davemaoite (CaSiO3) (Pm-3m): calculated and measured properties

Density: calculated: r²SCAN0 4.31 g/cm³; DFT-PBEsol 4.24 g/cm³; DFT-HSE06 4.249 g/cm³; r²SCAN+rVV10 4.26 g/cm³; DFT-PBE 4.105 g/cm³; DFT-r2SCAN 4.24 g/cm³ | lab: 4.258 g/cm³ (cubic perovskite, zero-pressure value from Birch-Murnaghan fit to high-pressure data, diamond-anvil X-ray diffraction); 4.25 g/cm³ (perovskite); 4.23 g/cm³ (perovskite, 298 K)
Bulk modulus: calculated: DFT-HSE06 243.5 GPa; DFT-PBEsol 231.5 GPa; DFT (LDA) 250.3 GPa; MACE-MPA-0 (machine-learned potential) 224.6 GPa; GAM 207.5 GPa; DFT-r2SCAN 243.6 GPa; WC 231.2 GPa; HISS 259.6 GPa; AFQMC 241.7 GPa; rigid-ion Morse (force field) 234.5 GPa; revPBE 191.5 GPa; DFT-PBE 215 GPa | lab: 236 GPa (perovskite, X-ray diffraction compression)